{"formula": "(100)-oriented orthorhombic PbBa surface", "sg": "No. 63", "case": "thickness t = 5.3 Å", "xc": "PBEsol", "surface energy γ [J/m²]": 0.7}
{"formula": "Ni2SbPS6", "sg": "P31m", "case": "sheet, 1 layer", "xc": "r²SCAN", "remark": "doubtful", "vacuum work function [eV]": 5.7}
{"formula": "trigonal GeSiCSn", "sg": "No. 156", "case": "substitutional As impurity at the Sn site, 1/9 substitution", "xc": "PBE+D3", "remark": "doubtful: it includes the strain energy of another functional's geometry", "substitutional energy [eV]": 1.3}
{"formula": "(112̄0)-oriented hexagonal Ni₂SbAs surface", "sg": "No. 187", "case": "thickness t = 7.5 Å", "xc": "r²SCAN", "remark": "doubtful: it includes the strain energy of another functional's geometry", "surface energy γ [J/m²]": 1.0}
{"formula": "(110)-oriented cubic AlAg₂Sc surface", "sg": "No. 225", "case": "thickness t = 4.6 Å", "xc": "PBEsol", "average nearest-neighbor distance [angstrom]": 2.737, "distance between the top and bottom atomic planes of the slab [angstrom]": 2.422, "shortest interatomic contact [angstrom]": 2.724}
{"formula": "(010)-oriented monoclinic Pt₃Co₂Fe surface", "sg": "No. 12", "case": "thickness t = 3.8 Å", "xc": "PBE", "surface energy γ [J/m²]": 2.1}
{"formula": "monoclinic IrNi₅Pd₂Si₈", "sg": "No. 8", "xc": "r²SCAN", "N(E) within ~0.4 eV of EF [states/eV per atom]": 0.278, "ΔE_mix vs. Pm PdNi₃Si₄ and Pm PdIr₃Si₄ [meV per atom]": -2.49}
{"formula": "orthorhombic InScN₂", "sg": "No. 59", "xc": "PBE", "lowest zone-center optical phonon frequency (negative if imaginary) [cm-1]": 106.7, "average electronic part of the relative permittivity": 9.441, "zero-frequency electronic refractive index (directional average)": 3.073}
{"formula": "monoclinic GaIn₃N₄", "sg": "No. 8", "case": "+1.2% biaxial epitaxial strain on (001), i.e. {10-11} referred to the hexagonal parent cell", "xc": "PBE", "lattice parameter along the a axis [angstrom]": 12.81, "cell parameter along the b axis [angstrom]": 3.526, "cell parameter along the c axis [angstrom]": 6.024}
{"formula": "monoclinic TiHfN₂Cl₂", "sg": "No. 11", "xc": "optB88-vdW", "V/N [Å³ per atom]": 18}
{"formula": "trigonal Te", "case": "neutral interstitial O atom, 27-atom cell, μi = μi(pure element)", "xc": "PBE", "remark": "doubtful: it includes the strain energy of another functional's geometry", "ΔEf [eV]": -0.5}
{"formula": "orthorhombic IrNiSi₂", "sg": "No. 31", "xc": "PBEsol", "N(E) within ~0.2 eV of EF [states/eV per atom]": 0.174}
{"formula": "SnNiAu", "case": "(001) surface slab, ~12 Å thick, outermost Sn replaced by Sb", "xc": "AM05", "remark": "doubtful", "N(E) within ~0.2 eV of EF [states/eV per atom]": 0.782}
{"formula": "orthorhombic Hg₃AuSO", "sg": "No. 25", "xc": "LDA", "theoretical band gap [eV]": 0.0}
{"formula": "AlCl3", "sg": "C2/m", "case": "sheet, 4 layers", "xc": "PBE0@PBE", "ionization potential [eV]": 9.2}
{"formula": "cuprite (Cu₂O)", "case": "substitutional F impurity at the O site, 1/8 substitution", "xc": "SevenNet-0 (machine-learned potential)", "substitutional energy [eV]": 0.3}